First-principles data

Calculations on RhGe (P63mc) with r2SCAN+rVV10 (remark: doubtful: it includes the strain energy of another functional's geometry) yield a ΔE (vs. Pnma phase) of 628.5 meV atom⁻¹. With r2SCAN-L, we obtain for carbon dioxide-III (remark: doubtful: it includes the strain energy of another functional's geometry) a ΔE (vs. Pnma phase) of -3.37 meV atom⁻¹. With PBEsol+SOC, we obtain for neptunium (P4/nmm, No. 129) (remark: doubtful: it includes the strain energy of another functional's geometry) a ΔE (vs. Pnma phase) of 84.99 meV atom⁻¹. Calculations on cotunnite-type stannous chloride (Pnma, No. 62) (started as P21/c) with SevenNet-l3i5 (machine-learned potential) (remark: doubtful: it includes the strain energy of another functional's geometry) yield a ΔE (vs. Pnma phase) of 0.08 meV atom⁻¹. Calculations on tungsten phosphide (Fm-3m, No. 225) with MACE-MPA-0 (machine-learned potential) yield a ΔE (vs. Pnma phase) of 873.1 meV atom⁻¹. Calculations on B2 CaCd (Pm-3m) with rVV10 (remark: doubtful: it includes the strain energy of another functional's geometry) yield a ΔE (vs. Pnma phase) of -64.54 meV atom⁻¹. Calculations on hafnium monosilicide (P63/mmc, No. 194) with HSE06 (remark: doubtful: it includes the strain energy of another functional's geometry) yield a ΔE (vs. Pnma phase) of 705.6 meV atom⁻¹. Calculations on ZrAuSn (P63/mmc) with revTPSS (remark: doubtful: it includes the strain energy of another functional's geometry) yield a ΔE (vs. Pnma phase) of 12.82 meV atom⁻¹.